Calculated properties

When a Si atom (bonded to 1 S at 2.05 Å and 3 Si at 2.30 to 2.41 Å; bonded to the added S; 0.7 Å into the Si from the interface) at a Si dangling bond (backed by three Si, a model of the Pb1 centre) with added S (charge -1; at the interface) in a stack of SiO2 on Si(001) is calculated with HSE06 ΔSCF (remark: atoms' shifts narrowly missed their lab check; one small model of the interface; the frozen core made Si's shifts 12% too large in test molecules), the Si 2p BE shift vs. the same atom without the defect is -0.69 eV. We ran r2SCAN with a full core hole on an O atom (of a hydroxyl; neighbours Ga at 1.90 Å (which has 4 O), Zn at 2.04 Å (4 O), Zn at 2.26 Å (5 O); H at 1.011 Å; 1.01 Å from the defect) at interstitial H (charge +1; as a hydroxyl; nearest metals Zn at 2.3 Å, Zn at 2.5 Å, Ga at 2.6 Å, Zn at 2.8 Å and Zn at 2.9 Å) in amorphous ternary oxide containing gallium and zinc in a mole ratio of 1 to 2 (broadened by 1 eV, energy scale aligned to the experimental peak of ZnO) (remark: such values missed their lab check; a learned potential made the glass) and found that its photon energy at which the O K-edge absorption cross section first reaches 0.25 Mb is 533.39 eV, its E<sub>centroid</sub> (O K-edge XAS, 528–548 eV) is 539.78 eV, its energy position of peak 1 of 2 in the O K-edge X-ray absorption near-edge structure is 536.5 eV and its O K-edge XAS peak position (peak 2 of 2) is 539.6 eV. We ran r2SCAN+rVV10 on the band of the bend of OH bonded to Hf (one mode per cell) at the reacting site after the step Hf-O-H* + ZnEt2 → Hf-O-ZnEt* + C2H6 (earlier: HfCl4 binds at O-H and loses Cl as HCl, then H2O replaces the grafted group's Cl with OH, releasing HCl (three times)) on α-cristobalite SiO2(101) with 4.9 single silanols per nm² (1.6 nm² cell) (remark: such values missed their lab check in r2SCAN+rVV10; the product may have lower forms; less sure, as it couples to atoms that were held) and found that its ν̃_harm is 486 cm^-1. When substitutional Ni on W sites at the (112)[1-10] symmetric tilt grain boundary of C11b-WSi<sub>2</sub> (Γ = 1/0.82 atoms/nm²) is calculated with PBEsol (remark: not checked against measurements), the Rice-Wang embrittlement energy per solute atom, signed negative for embrittlers and positive for cohesion enhancers, solute at its lowest-energy site on either fracture surface is -1.68 eV. We ran LAK on r2SCAN geometries on a Zn atom (bonded to 4 O; 3.11 Å from the defect) at interstitial H (charge -1; as H on metal; nearest metals Zn at 1.6 Å, In at 2.6 Å, Zn at 2.7 Å, Ga at 3.1 Å and Zn at 3.1 Å) in amorphous In-Ga-Zn-O (In:Ga:Zn = 5:1:6) (remark: such values missed their lab check; a learned potential made the glass; usually not the lowest form at this charge; includes a lasting rearrangement of the glass) and found that its ⁶⁷Zn quadrupolar coupling constant C_Q is 18.8 MHz. We ran DD-PBE0 on HSE06 geometries on Ca on Al's site in alpha-Al2O3 [R-3c] (charge 0, spin 1/2, about C1 symmetry) and found that its total spin-up minus spin-down population of the Al atoms is -0.02 electrons, its total spin-up minus spin-down population of the Ca atoms is 0.01 electrons and its total spin-up minus spin-down population of the O atoms is 1.00 electrons. We ran ωB97X-D3(BJ) on the reaction SiH<sub>2</sub>I<sub>2</sub>(g) + SiHCl<sub>3</sub>(g) → SiH<sub>2</sub>ISiCl<sub>3</sub>(g) + HI(g) and found that its Si–I interatomic distance for the bond that reacts in the first reactant is 2.41 Å, its Si-I Mayer BO (reacting bond, reactant 1) is 1.18, its q(Si) (Hirshfeld, reactant 1) is 0.24 e, its H–Si bond length (reacting bond, second reactant) is 1.47 Å and its Mayer bond order of the reacting H-Si bond in the second reactant is 0.94. We ran TASK on r2SCAN+rVV10 geometries on a short-circuited Ru(0001)/HfO<sub>2</sub>(111)/Ru(0001) capacitor with a polar Pca2_1 film (6 cation planes thick, hcp Ru strained to fit the film, abrupt single-domain model, polarization counted from cubic fluorite, with 1/2 N added for each outermost cation at its top interface) (remark: not checked against measurements; such voltages were far off in lab checks, mostly with the wrong sign) and found that its built-in voltage (Φ<sub>Bn</sub>,top − Φ<sub>Bn</sub>,bottom)/q at D = 0 is 0.28 V. We ran transition-state theory on RPBE with r2SCAN+rVV10's prefactor on Al/Mg(0001) (single adatom, B step, triangular microfacet) (remark: the same calculation in r2SCAN+rVV10 missed its lab check on barriers; the adatom is metastable, as it's lower once it enters or rearranges the surface) and found that its k<sub>edge</sub> per path for hopping along the step foot (T = 25 °C) is 3.4e+08 s⁻¹, its k<sub>edge</sub> per path for hopping along the step foot (T = 100 °C) is 2.2e+09 s⁻¹, its k<sub>edge</sub> per path for hopping along the step foot (T = 250 °C) is 1.8e+10 s⁻¹ and its k<sub>edge</sub> per path for hopping along the step foot (T = 400 °C) is 6e+10 s⁻¹. We ran B3LYP-D4/C-PCM on the fourth transition state for breaking the Si-O bond of SiF<sub>3</sub>-OSiH<sub>3</sub> by H<sub>3</sub>PO<sub>4</sub> in water, with SiF<sub>3</sub>-OSiH<sub>3</sub> as a cluster model of SiO<sub>2</sub> (2 further explicit waters, etchant at 1 mol/L, associative path; at this point: H transfer) and found that its interatomic distance r(Si-O) for the bond to the departing group is 1.920 Å and its magnitude of the unstable-mode frequency is 397 cm^-1. We ran HSE06 on r2SCAN geometries on a Ga atom (bonded to 4 O; 3.50 Å from the defect) at an O vacancy holding one H (charge -1; as H on metal; the missing O was bonded to 1 In and 2 Ga; nearest metals Ga at 1.3 Å, Ga at 2.0 Å, In at 2.2 Å, Ga at 3.5 Å and Ga at 3.6 Å) in amorphous In-Ga oxide (In:Ga = 1:5) (remark: such values missed their lab check; a learned potential made the glass; metals trap two of the electrons, and in HSE06 such forms are almost never as stable as charge +1) and found that its C_Q(⁷¹Ga) is 27.5 MHz. We ran RPBE//rev-vdW-DF2 on the loss of one H atom from adsorbed CH<sub>3</sub>C(C)NH<sub>2</sub> to the Pt(111) surface, leaving CH<sub>3</sub>C(C)NH* and H* and found that its intrinsic activation energy of the surface step, from the adsorbed reactant is 0.98 eV. We ran r2SCAN+rVV10 on wz-ZnO with a cation-site Be concentration of 25% (Zn<sub>36</sub>Be<sub>12</sub>O<sub>48</sub> SQS (one configuration), (0001) film strained biaxially by -3%, homogeneous +P to -P or reverse switching through the layered hexagonal structure) (remark: not checked against measurements; the band's highest image may be no saddle) and found that its polarisation switching barrier is 309.0 meV per formula unit. We ran PBEsol ΔSCF on r2SCAN+rVV10 geometries on a C atom (bonded to 3 H and N; C-N 1.46 Å; one of 7 alike) of intact adsorbed Zr(NMe2)4 on hydroxylated m-ZrO<sub>2</sub>(-111) slab with 4.5 bridge-bonded OH per nm² of surface (surface concentration Γ = 0.75 nm⁻²) (remark: its lab check passed, but had no case like this; a bond of the surface opens) and found that its binding energy E<sub>b</sub> of the carbon 1s level with respect to the vacuum level of the surface without adsorbates (calibrated to one measured line) is 289.83 eV. We ran r2SCAN+rVV10 on a free-standing (11-20) film of 8 cation layers cut from hexagonal (P-3m1) La<sub>2</sub>O<sub>3</sub> (indexed with a = 3.9 Å, b = 3.9 Å, c = 6.1 Å, coverage of 2 HF per 41 Å² on each surface) (remark: not checked against measurements) and found that its mean cation Bader charge Q<sub>B</sub> in cation layer 1 from the surface, averaged over the upper and lower faces is 2.19 e, its mean cation Bader charge Q<sub>B</sub> in cation layer 2 from the surface, averaged over the upper and lower faces is 2.12 e, its mean cation Bader charge Q<sub>B</sub> in cation layer 3 from the surface, averaged over the upper and lower faces is 2.09 e and its mean cation Bader charge Q<sub>B</sub> in cation layer 4 from the surface, averaged over the upper and lower faces is 2.08 e. We ran G0W0@ωB97X-D3(BJ)//ωB97X-D3(BJ) on gaseous InCl2(dmp) (name: dichloro(3-dimethylaminopropyl)indium) (remark: not checked against measurements) and found that its binding energy of the occupied level numbered 14 from the HOMO, degenerate sets counted once is 17.4 eV, its binding energy of the occupied level numbered 15 from the HOMO, degenerate sets counted once is 19.5 eV, its binding energy of the occupied level numbered 16 from the HOMO, degenerate sets counted once is 21.1 eV, its binding energy of the occupied level numbered 17 from the HOMO, degenerate sets counted once is 22.7 eV, its binding energy of the occupied level numbered 18 from the HOMO, degenerate sets counted once is 22.9 eV and its binding energy of the occupied level numbered 19 from the HOMO, degenerate sets counted once is 23.4 eV.